Within ωB97M-V/C-PCM//B3LYP-D4, the aqueous cleavage of the Si-O bond of Si(OH)3-OH by F⁻ (4 further explicit waters, etchant at 1 mol/L, associative path) (remark: this method missed its lab check; the change with temperature is unreliable) is found to have a lg(k/s⁻¹) per bond from Eyring theory at 80 °C and c(etchant) = 1 mol/L of 2.0. Within ωB97M-V/C-PCM//B3LYP-D4, H3PO4-promoted Si–N hydrolysis of SiH(NH2)2-NHSiH3 (H-rich nitride/polysilazane cluster model) in water (1 M etchant, 3 more waters treated explicitly, associative channel) (remark: this method missed its lab check; the change with temperature is unreliable; probably overstates the barrier, as another protonated group would leave first; another of the molecules may react from a side branch more easily; ωB97M-V's Si-N barriers are far below those from measured etch rates) is found to have a lg(k/s⁻¹) per bond from Eyring theory at 80 °C and c(etchant) = 1 mol/L of 3.0 and a lg(k/s⁻¹) per bond from Eyring theory at 160 °C and c(etchant) = 1 mol/L of 4.6. Within r2SCAN-D4/SMD//B3LYP-D4, the aqueous cleavage of the Si-C bond of SiF3-CH=CH2 (a cluster model of a low-k film, as made or after a plasma) by acid hydrolysis with H3O⁺ (1 M etchant, 3 more waters treated explicitly, associative channel) (remark: this method missed its lab check; the change with temperature is unreliable; probably too high, as the hydronium must stay beside the bond) is found to have a lg(k/s⁻¹) per bond from Eyring theory at 80 °C and c(etchant) = 1 mol/L of -7.3 and a lg(k/s⁻¹) per bond from Eyring theory at 160 °C and c(etchant) = 1 mol/L of -5.5. Within ωB97M-V/C-PCM//B3LYP-D4, aqueous-phase HF2⁻ attack cleaving the Ti–N linkage of the Ti(OH)3-NH2 cluster representing an oxidized titanium nitride surface (3 additional explicit water molecules, 1 M etchant, pathway in which the metal first binds the incoming group) (remark: this method missed its lab check; the change with temperature is unreliable; the metal has fewer neighbors than in many solids, so may react far more easily than its film; the metal may hold too few waters; ωB97M-V's barriers on metals are below measured ones) is found to have a lg(k/s⁻¹) per bond from Eyring theory at 80 °C and c(etchant) = 1 mol/L of 9.6. the aqueous cleavage of the Si-Si bond of SiH(NH2)2-SiH3 (a cluster model of silicon-rich nitride) by HF (3 further explicit waters, etchant at 1 mol/L, associative path) was studied in LC-ωPBE-D3(BJ)/SMD//B3LYP-D4 (remark: this method missed its lab check; the change with temperature is unreliable; probably overstates the barrier, as another protonated group would leave first), where its lg(k/s⁻¹) per bond from Eyring theory at 80 °C and c(etchant) = 1 mol/L equals 3.6. Within PBE0-D3(BJ)/SMD//B3LYP-D4, the HF-aided aqueous reaction of water with the SiO2 model cluster Si(OSiH3)3-OH that breaks the Si–O bond (1 M etchant, 3 more waters treated explicitly, associative channel) (remark: this method missed its lab check; the change with temperature is unreliable) is found to have a lg(k/s⁻¹) per bond from Eyring theory at 80 °C and c(etchant) = 1 mol/L of -1.2. H3O⁺-assisted cleavage of the Ti–O bond by HF in water for the TiF3-OTi(OH)3 cluster model of TiO2 (route starting with metal binding of the new group, in 1 M pre-associated etchant with 3 extra explicit solvent waters) was studied in r2SCAN-D4/SMD//B3LYP-D4 (remark: this method missed its lab check; the change with temperature is unreliable; the metal has fewer neighbors than in many solids, so may react far more easily than its film; the metal may hold too few waters; ωB97M-V's barriers on metals are below measured ones; forms with a further bridge, which can be much lower, were left out), where its per-bond log10 TST rate (rate in s⁻¹) for 1 M preassociated etchant at T = 80 °C equals 4.3. H2SO5 oxidation of the Ge–Ge linkage of GeH(GeH3)2-GeH3 (a molecular model of germanium) in water (concerted oxidation pathway, 3 extra explicit waters, 1 mol L⁻¹ pre-associated etchant) was studied in ωB97M-V/C-PCM//B3LYP-D4 (remark: this method missed its lab check; the change with temperature is unreliable; B3LYP-D4 and ωB97M-V disagree, so the saddle may be misplaced; probably too high, as this functional overestimates saddles with a long O-O bond; ωB97M-V's barriers for Ge and SiGe are far above those from measured etch rates), where its per-bond log10 TST rate (rate in s⁻¹) for 1 M preassociated etchant at T = 80 °C equals -12.6 and its per-bond log10 TST rate (rate in s⁻¹) for 1 M preassociated etchant at T = 130 °C equals -10.5. the cleavage of the Si–O bond in SiF3-OH by aqueous H3PO4 (1 M etchant, 3 more waters treated explicitly, associative channel) was studied in PBE0-D3(BJ)/SMD//B3LYP-D4 (remark: this method missed its lab check; the change with temperature is unreliable; rough, as its top isn't a saddle), where its lg(k/s⁻¹) per bond from Eyring theory at 80 °C and c(etchant) = 1 mol/L equals 5.3 and its lg(k/s⁻¹) per bond from Eyring theory at 160 °C and c(etchant) = 1 mol/L equals 5.0. water-induced Si–O bond rupture facilitated by aqueous H3PO4 in the organosilicate low-k model compound Si(CH3)2F-OSiH3 (1 M etchant, 3 more waters treated explicitly, associative channel) was studied in ωB97M-V/C-PCM//B3LYP-D4 (remark: this method missed its lab check; the change with temperature is unreliable), where its lg(k/s⁻¹) per bond from Eyring theory at 80 °C and c(etchant) = 1 mol/L equals -2.5 and its lg(k/s⁻¹) per bond from Eyring theory at 160 °C and c(etchant) = 1 mol/L equals -1.6. the breaking of the Si-N bond by OH⁻(aq) in SiN_x modeled as the cluster Si(NHSiH3)2(OH)-NHSiH3 (1 M etchant, 3 more waters treated explicitly, associative channel) was studied in PBE0-D3(BJ)/SMD//B3LYP-D4 (remark: this method missed its lab check; ωB97M-V's Si-N barriers are far below those from measured etch rates), where its lg(k/s⁻¹) per bond from Eyring theory at 25 °C and c(etchant) = 1 mol/L equals 1.6. Within LC-ωPBE-D3(BJ)/SMD//B3LYP-D4, neutral hydrolysis of the Zr–N bond of ZrF3-NHZr(OH)3 (a model cluster for the oxidized zirconium nitride surface) in water (+3 explicit H2O, pure H2O, hydrolysis) (remark: this method missed its lab check; the change with temperature is unreliable; the metal has fewer neighbors than in many solids, so may react far more easily than its film; the metal may hold too few waters; ωB97M-V's barriers on metals are below measured ones; forms with a further bridge, which can be much lower, were left out) is found to have a log10 of the Eyring rate constant per bond (s⁻¹) in pure water at 80 °C of 3.9 and a log10 of the Eyring rate constant per bond (s⁻¹) in pure water at 160 °C of 5.6. the MoO2(OH)-OMoO2OH + 2 HF reaction (aqueous, Mo-O cleavage, MoO3 cluster model) (route starting with metal binding of the new group, in 1 M pre-associated etchant with 3 extra explicit solvent waters) was studied in PBE0-D3(BJ)/SMD//B3LYP-D4 (remark: this method missed its lab check; the change with temperature is unreliable; a lower path may exist; the metal has fewer neighbors than in many solids, so may react far more easily than its film; the metal may hold too few waters; ωB97M-V's barriers on metals are below measured ones; forms with a further bridge, which can be much lower, were left out), where its per-bond log10 TST rate (rate in s⁻¹) for 1 M preassociated etchant at T = 80 °C equals 6.1. Within r2SCAN-D4/SMD//B3LYP-D4, Si–O bond cleavage in Si(OH)2F-OSi(OH)3 (a cluster model of SiO2) by H2F3⁻ in aqueous solution (1 M etchant, 3 more waters treated explicitly, associative channel) (remark: this method missed its lab check; the change with temperature is unreliable) is found to have a lg(k/s⁻¹) per bond from Eyring theory at 80 °C and c(etchant) = 1 mol/L of 8.0. the aqueous oxidation of the Si-Si bond of Si(OH)-Si at a corner of a ten-atom cage cut from silicon and capped with H, as on a (111) face (a cluster model of silicon) by H2SO5 (stepwise oxidation mechanism, with 3 additional explicit waters, etchant as a preformed complex at 1 M) was studied in PBE0-D3(BJ)/SMD//B3LYP-D4 (remark: this method missed its lab check; the change with temperature is unreliable), where its per-bond log10 TST rate (rate in s⁻¹) for 1 M preassociated etchant at T = 80 °C equals -1.0 and its per-bond log10 TST rate (rate in s⁻¹) for 1 M preassociated etchant at T = 130 °C equals -0.5. the aqueous cleavage of the Si-O bond of Si(OH)3-OB(OH)2 (a cluster model of borosilicate glass) by HF2⁻ with NH4⁺ (3 further explicit waters, etchant at 1 mol/L, its parts already together, associative path) was studied in PBE0-D3(BJ)/SMD//B3LYP-D4 (remark: this method missed its lab check; the change with temperature is unreliable), where its per-bond log10 TST rate (rate in s⁻¹) for 1 M preassociated etchant at T = 80 °C equals 5.3. Within r2SCAN-D4/SMD//B3LYP-D4, SiF3-OSiH3 + NH4⁺/F⁻ (aqueous Si–O cleavage, SiO2 cluster model) (microsolvated by 3 additional H2O, c(preassociated etchant) = 1 mol/L, associative path) (remark: this method missed its lab check; the change with temperature is unreliable) is found to have a per-bond log10 TST rate (rate in s⁻¹) for 1 M preassociated etchant at T = 80 °C of 8.3. Within ωB97M-V/C-PCM//B3LYP-D4, neutral W–O bond hydrolysis in WO2(OH)–OWO2OH (WO3 cluster model) in water (+6 explicit H2O, pure H2O, hydrolysis) (remark: this method missed its lab check; the change with temperature is unreliable; the metal has fewer neighbors than in many solids, so may react far more easily than its film; the metal may hold too few waters; ωB97M-V's barriers on metals are below measured ones; forms with a further bridge, which can be much lower, were left out) is found to have a log10 of the Eyring rate constant per bond (s⁻¹) in pure water at 80 °C of 3.0 and a log10 of the Eyring rate constant per bond (s⁻¹) in pure water at 160 °C of 4.7. Within r2SCAN-D4/SMD//B3LYP-D4, W–O bond cleavage in WO2(OH)-OWO2OH (a cluster model of WO3) by H2PO4⁻ in aqueous solution (3 additional explicit water molecules, 1 M etchant, pathway in which the metal first binds the incoming group) (remark: this method missed its lab check; the metal has fewer neighbors than in many solids, so may react far more easily than its film; the metal may hold too few waters; ωB97M-V's barriers on metals are below measured ones; forms with a further bridge, which can be much lower, were left out) is found to have a lg(k/s⁻¹) per bond from Eyring theory at 25 °C and c(etchant) = 1 mol/L of 4.9. the aqueous-phase scission of the Si-O linkage by HF in the Si(CH3)(OH)2-OSiH3 cluster representing a low-κ SiCOH dielectric (1 M etchant, 2 more waters treated explicitly, associative channel) was studied in PBE0-D3(BJ)/SMD//B3LYP-D4 (remark: this method missed its lab check; the change with temperature is unreliable), where its lg(k/s⁻¹) per bond from Eyring theory at 80 °C and c(etchant) = 1 mol/L equals 1.0. the aqueous cleavage of the Si-C bond of SiF3-C≡CH (a cluster model of a low-k film, as made or after a plasma) by acid hydrolysis with H3O⁺ (1 M etchant, 3 more waters treated explicitly, associative channel) was studied in DLPNO-CCSD(T)/CBS//B3LYP-D4 plus ωB97M-V/SMD solvation (remark: this method missed its lab check; the change with temperature is unreliable; probably too high, as the hydronium must stay beside the bond), where its lg(k/s⁻¹) per bond from Eyring theory at 80 °C and c(etchant) = 1 mol/L equals -10.0 and its lg(k/s⁻¹) per bond from Eyring theory at 160 °C and c(etchant) = 1 mol/L equals -7.7. the aqueous Si(OH)2F-OSiH3 + H3PO4 reaction (Si–O cleavage, SiO2 cluster model) (1 further explicit water, etchant at 1 mol/L, associative path) was studied in r2SCAN-D4/SMD//B3LYP-D4 (remark: this method missed its lab check; the change with temperature is unreliable), where its lg(k/s⁻¹) per bond from Eyring theory at 80 °C and c(etchant) = 1 mol/L equals 3.7 and its lg(k/s⁻¹) per bond from Eyring theory at 160 °C and c(etchant) = 1 mol/L equals 3.5. Within ωB97M-V/C-PCM//B3LYP-D4, the aqueous cleavage of the Si-F bond of Si(OH)3-F by water (no further explicit waters, etchant at 1 mol/L, associative path) (remark: this method missed its lab check; the change with temperature is unreliable) is found to have a log10 of the Eyring rate constant per bond (s⁻¹) in pure water at 80 °C of -7.6 and a log10 of the Eyring rate constant per bond (s⁻¹) in pure water at 160 °C of -4.8. Within LC-ωPBE-D3(BJ)/SMD//B3LYP-D4, In–N bond cleavage in InF2(H2O)-NHIn(OH)2(H2O) (a cluster model of InN) by F⁻ in aqueous solution (3 additional explicit water molecules, 1 M etchant, pathway in which the metal first binds the incoming group) (remark: this method missed its lab check; the change with temperature is unreliable; the metal has fewer neighbors than in many solids, so may react far more easily than its film; the metal may hold too few waters; ωB97M-V's barriers on metals are below measured ones; forms with a further bridge, which can be much lower, were left out) is found to have a lg(k/s⁻¹) per bond from Eyring theory at 80 °C and c(etchant) = 1 mol/L of 1.0.